Simulation summary

Task: estimate the transition-state theory with Eckart tunneling on ωB97M-V//ωB97X-D3(BJ) result for the protolytic elimination of HCl from VCl$_{4}$ + CH$_{3}$OH to form V(CH$_{3}$O)Cl$_{3}$ in the gas phase (remark: this method missed its lab check on rates).
Answer: log10 of the rate constant in cm³ molecule⁻¹ s⁻¹ (100 °C, high-pressure limit) -15.9, log10 of the rate constant in cm³ molecule⁻¹ s⁻¹ (200 °C, high-pressure limit) -15.4, log10 of the rate constant in cm³ molecule⁻¹ s⁻¹ (300 °C, high-pressure limit) -15.0 and log10 of the rate constant in cm³ molecule⁻¹ s⁻¹ (400 °C, high-pressure limit) -14.7

Task: estimate the transition-state theory with Eckart tunneling on PW6B95-D3(BJ)//ωB97X-D3(BJ) (ωB97X-V for some structures) result for the protolytic elimination of HCl from ReCl$_{5}$ + HI to form ReCl$_{4}$I in the gas phase (remark: the same calculation in ωB97M-V missed its lab check on rates; strong spin-orbit coupling is left out).
Answer: log10 of the rate constant in cm³ molecule⁻¹ s⁻¹ (100 °C, high-pressure limit) -15.3, log10 of the rate constant in cm³ molecule⁻¹ s⁻¹ (200 °C, high-pressure limit) -14.9, log10 of the rate constant in cm³ molecule⁻¹ s⁻¹ (300 °C, high-pressure limit) -14.5 and log10 of the rate constant in cm³ molecule⁻¹ s⁻¹ (400 °C, high-pressure limit) -14.2

Task: estimate the transition-state theory with Eckart tunneling on PBE0-D3(BJ)//ωB97X-D3(BJ) result for gas-phase protolytic ligand exchange between WBr₅ and HN(CH₃)₂ forming W(N(CH₃)₂)Br₄ and HBr (remark: the same calculation in ωB97M-V missed its lab check on rates; strong spin-orbit coupling is left out).
Answer: log10 of the rate constant in cm³ molecule⁻¹ s⁻¹ (100 °C, high-pressure limit) -18.0, log10 of the rate constant in cm³ molecule⁻¹ s⁻¹ (200 °C, high-pressure limit) -17.4, log10 of the rate constant in cm³ molecule⁻¹ s⁻¹ (300 °C, high-pressure limit) -16.9 and log10 of the rate constant in cm³ molecule⁻¹ s⁻¹ (400 °C, high-pressure limit) -16.6

Task: estimate the transition-state theory with Eckart tunneling on PBE0-D3(BJ)//ωB97X-D3(BJ) result for the gas-phase protolysis TaBr3I2 + HI → TaBr2I3 + HBr (remark: the same calculation in ωB97M-V missed its lab check on rates).
Answer: log10 of the rate constant in cm³ molecule⁻¹ s⁻¹ (100 °C, high-pressure limit) -15.7, log10 of the rate constant in cm³ molecule⁻¹ s⁻¹ (200 °C, high-pressure limit) -15.3, log10 of the rate constant in cm³ molecule⁻¹ s⁻¹ (300 °C, high-pressure limit) -15.0 and log10 of the rate constant in cm³ molecule⁻¹ s⁻¹ (400 °C, high-pressure limit) -14.8

Task: estimate the transition-state theory with Eckart tunneling on PW6B95-D3(BJ)//ωB97X-D3(BJ) result for the bimolecular gas-phase abstraction step NH$_{2}$ + Ga(C$_{2}$H$_{5}$)$_{3}$ → NH$_{3}$ + Ga(CH$_{3}$CH)(C$_{2}$H$_{5}$)$_{2}$ (remark: overstated, as the saddle lies below the reactants).
Answer: log10 of the rate constant in cm³ molecule⁻¹ s⁻¹ (100 °C, high-pressure limit) -11.7, log10 of the rate constant in cm³ molecule⁻¹ s⁻¹ (200 °C, high-pressure limit) -12.0, log10 of the rate constant in cm³ molecule⁻¹ s⁻¹ (300 °C, high-pressure limit) -12.1 and log10 of the rate constant in cm³ molecule⁻¹ s⁻¹ (400 °C, high-pressure limit) -12.2

Task: estimate the transition-state theory with Eckart tunneling on CCSD(T)//ωB97X-D3(BJ) result for the protolytic elimination of HCl from RhClI$_{2}$ + HI to form RhI$_{3}$ in the gas phase (remark: the same calculation in ωB97M-V missed its lab check on rates; a ground state's spin is unsure; overstated, as the saddle lies below the reactants; its basis overbinds saddles with such heavy atoms, so the barrier is probably too low).
Answer: log10 of the rate constant in cm³ molecule⁻¹ s⁻¹ (100 °C, high-pressure limit) -9.7, log10 of the rate constant in cm³ molecule⁻¹ s⁻¹ (200 °C, high-pressure limit) -9.8, log10 of the rate constant in cm³ molecule⁻¹ s⁻¹ (300 °C, high-pressure limit) -10.2 and log10 of the rate constant in cm³ molecule⁻¹ s⁻¹ (400 °C, high-pressure limit) -10.6

Q: What does transition-state theory with Eckart tunneling on PW6B95-D3(BJ)//ωB97X-D3(BJ) give for the gas-phase protolysis WHCp2I + HI → WCp2I2 + H2 (remark: the same calculation in ωB97M-V missed its lab check on rates)?
A: The log10 of the rate constant in cm³ molecule⁻¹ s⁻¹ (100 °C, high-pressure limit) is -27.1, the log10 of the rate constant in cm³ molecule⁻¹ s⁻¹ (200 °C, high-pressure limit) is -24.1, the log10 of the rate constant in cm³ molecule⁻¹ s⁻¹ (300 °C, high-pressure limit) is -22.1 and the log10 of the rate constant in cm³ molecule⁻¹ s⁻¹ (400 °C, high-pressure limit) is -20.6.

Task: estimate the transition-state theory with Eckart tunneling on PW6B95-D3(BJ)//ωB97X-D3(BJ) result for the gas-phase ligand-exchange reaction Ga(C$_{2}$H$_{5}$)$_{3}$ + GeH$_{4}$ → GaH(C$_{2}$H$_{5}$)$_{2}$ + GeH$_{3}$CH$_{2}$CH$_{3}$ (remark: not checked against measurements).
Answer: log10 of the rate constant in cm³ molecule⁻¹ s⁻¹ (100 °C, high-pressure limit) -31.3, log10 of the rate constant in cm³ molecule⁻¹ s⁻¹ (200 °C, high-pressure limit) -27.7, log10 of the rate constant in cm³ molecule⁻¹ s⁻¹ (300 °C, high-pressure limit) -25.2 and log10 of the rate constant in cm³ molecule⁻¹ s⁻¹ (400 °C, high-pressure limit) -23.5

Task: estimate the transition-state theory with Eckart tunneling on PBE0-D3(BJ)//ωB97X-D3(BJ) result for the insertion reaction Si(CH$_{3}$)$_{4}$ + SiCl$_{2}$ → CH$_{3}$Si(CH$_{3}$)$_{2}$SiCl$_{2}$CH$_{3}$ in the gas phase (remark: the same calculation in ωB97M-V missed its lab check on rates; may be far slower at low pressure).
Answer: log10 of the rate constant in cm³ molecule⁻¹ s⁻¹ (100 °C, high-pressure limit) -27.4, log10 of the rate constant in cm³ molecule⁻¹ s⁻¹ (200 °C, high-pressure limit) -24.8, log10 of the rate constant in cm³ molecule⁻¹ s⁻¹ (300 °C, high-pressure limit) -23.0 and log10 of the rate constant in cm³ molecule⁻¹ s⁻¹ (400 °C, high-pressure limit) -21.8

Task: estimate the transition-state theory with Eckart tunneling on PBE0-D3(BJ)//ωB97X-D3(BJ) result for gas-phase N$_{2}$H$_{4}$ activation by RhH(CO)$_{3}$ through oxidative addition to yield RhH(NH$_{2}$)$_{2}$(CO)$_{3}$ (remark: the same calculation in ωB97M-V missed its lab check on rates; spin-contaminated; may be far slower at low pressure).
Answer: log10 of the rate constant in cm³ molecule⁻¹ s⁻¹ (100 °C, high-pressure limit) -44.3, log10 of the rate constant in cm³ molecule⁻¹ s⁻¹ (200 °C, high-pressure limit) -37.6, log10 of the rate constant in cm³ molecule⁻¹ s⁻¹ (300 °C, high-pressure limit) -33.3 and log10 of the rate constant in cm³ molecule⁻¹ s⁻¹ (400 °C, high-pressure limit) -30.2

Task: estimate the transition-state theory with Eckart tunneling on r²SCAN-D4//ωB97X-D3(BJ) result for the protolytic elimination of HF from IrF$_{5}$I + HI to form IrF$_{4}$I$_{2}$ in the gas phase (remark: the same calculation in ωB97M-V missed its lab check on rates; overstated, as the saddle lies below the reactants; another path may be far faster; strong spin-orbit coupling is left out).
Answer: log10 of the rate constant in cm³ molecule⁻¹ s⁻¹ (100 °C, high-pressure limit) -17.4, log10 of the rate constant in cm³ molecule⁻¹ s⁻¹ (200 °C, high-pressure limit) -16.4, log10 of the rate constant in cm³ molecule⁻¹ s⁻¹ (300 °C, high-pressure limit) -15.7 and log10 of the rate constant in cm³ molecule⁻¹ s⁻¹ (400 °C, high-pressure limit) -15.2

Task: estimate the transition-state theory with Eckart tunneling on ωB97M-V//ωB97X-D3(BJ) result for the gas-phase protolysis TiCpCl3 + N2H4 → Ti(NH2NH)CpCl2 + HCl (remark: this method missed its lab check on rates; one step's saddle wasn't found in DFT).
Answer: log10 of the rate constant in cm³ molecule⁻¹ s⁻¹ (100 °C, high-pressure limit) -17.3, log10 of the rate constant in cm³ molecule⁻¹ s⁻¹ (200 °C, high-pressure limit) -17.0, log10 of the rate constant in cm³ molecule⁻¹ s⁻¹ (300 °C, high-pressure limit) -16.9 and log10 of the rate constant in cm³ molecule⁻¹ s⁻¹ (400 °C, high-pressure limit) -16.7

Q: What does transition-state theory with Eckart tunneling on ωB97M-V//ωB97X-D3(BJ) give for the gas-phase reaction Rh(Me-amd)(CO)$_{2}$ + SiH$_{2}$Cl$_{2}$ → Rh(Me-amd)(SiH$_{2}$Cl)Cl(CO)$_{2}$ (Me-amd: N,N'-dimethylacetamidinate) (remark: this method missed its lab check on rates; a lower saddle may exist; may be far slower at low pressure)?
A: The log10 of the rate constant in cm³ molecule⁻¹ s⁻¹ (100 °C, high-pressure limit) is -27.0, the log10 of the rate constant in cm³ molecule⁻¹ s⁻¹ (200 °C, high-pressure limit) is -24.6, the log10 of the rate constant in cm³ molecule⁻¹ s⁻¹ (300 °C, high-pressure limit) is -23.0 and the log10 of the rate constant in cm³ molecule⁻¹ s⁻¹ (400 °C, high-pressure limit) is -21.9.

Task: estimate the transition-state theory with Eckart tunneling on CCSD(T)//ωB97X-D3(BJ) result for gas-phase protolytic ligand exchange between Al(CH₃)₃ and (CH₃)₂NNH₂ forming Al(CH₃N(CH₃)NH)(CH₃)₂ and CH₄ (remark: the same calculation in ωB97M-V missed its lab check on rates).
Answer: log10 of the rate constant in cm³ molecule⁻¹ s⁻¹ (100 °C, high-pressure limit) -17.0, log10 of the rate constant in cm³ molecule⁻¹ s⁻¹ (200 °C, high-pressure limit) -16.6, log10 of the rate constant in cm³ molecule⁻¹ s⁻¹ (300 °C, high-pressure limit) -16.3 and log10 of the rate constant in cm³ molecule⁻¹ s⁻¹ (400 °C, high-pressure limit) -16.1

Q: What does transition-state theory with Eckart tunneling on ωB97M-V//ωB97X-D3(BJ) give for the protolytic elimination of HCl from WCl$_{4}$F + HF to form WCl$_{3}$F$_{2}$ in the gas phase (remark: this method missed its lab check on rates; strong spin-orbit coupling is left out)?
A: The log10 of the rate constant in cm³ molecule⁻¹ s⁻¹ (100 °C, high-pressure limit) is -13.2, the log10 of the rate constant in cm³ molecule⁻¹ s⁻¹ (200 °C, high-pressure limit) is -13.2, the log10 of the rate constant in cm³ molecule⁻¹ s⁻¹ (300 °C, high-pressure limit) is -13.1 and the log10 of the rate constant in cm³ molecule⁻¹ s⁻¹ (400 °C, high-pressure limit) is -13.0.

Task: estimate the transition-state theory with Eckart tunneling on PW6B95-D3(BJ)//ωB97X-D3(BJ) result for the gas-phase abstraction Cu(P(CH3)3)(acac) + Cl → Cu(P(CH2)(CH3)2)(acac) + HCl (acac: acetylacetonate) (remark: not checked against measurements; overstated, as the saddle lies below the reactants; the pair may be trapped as a complex).
Answer: log10 of the rate constant in cm³ molecule⁻¹ s⁻¹ (100 °C, high-pressure limit) -9.4, log10 of the rate constant in cm³ molecule⁻¹ s⁻¹ (200 °C, high-pressure limit) -9.4, log10 of the rate constant in cm³ molecule⁻¹ s⁻¹ (300 °C, high-pressure limit) -9.3 and log10 of the rate constant in cm³ molecule⁻¹ s⁻¹ (400 °C, high-pressure limit) -9.3